vapor-phase ligand metathesis of MoF<sub>6</sub> with Si<sub>2</sub>H<sub>6</sub> giving MoHF<sub>5</sub> and SiH<sub>3</sub>SiH<sub>2</sub>F by r2SCAN-D4//ωB97X-D3(BJ) (remark: not checked against measurements) → reaction enthalpy at 298 K 24.6 kJ/mol
gas-phase reaction WF6 + SiH(OSiH3)3 → W(Si(OSiH3)3)F5 + HF, second reactant: a molecular model of a hydride; surface modeled: silica by r2SCAN-D4//ωB97X-D3(BJ) (remark: not checked against measurements) → reaction enthalpy at 298 K 168.8 kJ/mol
gas-phase reaction CH3N(CH3)CHCHN(CH3)CH3 → 2 CH3N(CH)CH3 by r2SCAN+rVV10//PBE0-D3(BJ) (remark: not checked against measurements) → reaction enthalpy at 298 K 377.6 kJ/mol
gas-phase reaction Mo(OtBu)5 → Mo(OH)(OtBu)4 + Me2C=CH2 by PBE0-D3(BJ) (remark: not checked against measurements) → reaction enthalpy at 298 K 57.2 kJ/mol, reaction entropy at 298 K and 1 bar 199 J/(mol K)
gas-phase reaction SiBr3Cl → SiBr3 + Cl by ωB97M(2)//PBE0-D3(BJ) (remark: not checked against measurements) → reaction enthalpy at 298 K 441.2 kJ/mol
gas-phase reaction HfCpCl3 + Si(OH)(CH3)(OSiH3)2 → Hf(OSi(CH3)(OSiH3)2)CpCl2 + HCl, second reactant: a molecular model of a silanol beside a methyl; surface modeled: a low-k organosilicate by PBE0-D3(BJ)//ωB97X-D3(BJ) (remark: not checked against measurements) → reaction enthalpy at 298 K -8.9 kJ/mol
gas-phase reaction BCl3 + NH3 → BCl2(NH2) + HCl by ωB97M(2)//PBE0-D3(BJ) (remark: not checked against measurements) → reaction enthalpy at 298 K -53.7 kJ/mol
oxidative addition [Ir(Me-amd)(CO)] + HCl → [IrH(Me-amd)Cl(CO)] in the gas phase, Me-amd: N,N'-dimethylacetamidinate by PBE0-D3(BJ)//ωB97X-D3(BJ) (remark: the same calculation in ωB97M-V missed its lab check on transition metals' reaction enthalpies) → reaction enthalpy at 298 K -214.9 kJ/mol